Hf substituting for Re in TaRe2 (space group I4/mmm) (1 in 18) was studied in vdW-DF (remark: doubtful: the k-mesh, or the interpolation on it, may be too coarse), where its density of states N(E) averaged over approximately EF ± 0.4 eV equals 0.627 states/eV per atom.
Within rev-vdW-DF2, rhombohedral PtBiSb (space group R3) is found to have a density of states N(E) averaged over approximately EF ± 0.4 eV of 0.252 states/eV per atom.
orthorhombic tantalum carbide (space group Amm2) was studied in PBE, where its density of states N(E) averaged over approximately EF ± 0.4 eV equals 0.737 states/eV per atom.
cubic SrPtSi (space group P213) was studied in PBE, where its density of states N(E) averaged over approximately EF ± 0.4 eV equals 0.260 states/eV per atom.
orthorhombic W2RuIrO8 (space group Cmm2) was studied in PBE (remark: doubtful), where its density of states N(E) averaged over approximately EF ± 0.4 eV equals 0.362 states/eV per atom.
Within r2SCAN, a boron-on-nitrogen substitution (B_N) (next to 4 Nb and 2 Ta) in orthorhombic TaNbN2 (space group Imm2) (with 5% boron) (remark: doubtful) is found to have a density of states N(E) averaged over approximately EF ± 0.4 eV of 0.205 states/eV per atom.
bcc indium was studied in PBE (remark: doubtful), where its density of states N(E) averaged over approximately EF ± 0.4 eV equals 0.513 states/eV per atom.
monoclinic GeSiCSn (space group Cm) was studied in r2SCAN, where its density of states N(E) averaged over approximately EF ± 0.4 eV equals 0.108 states/eV per atom.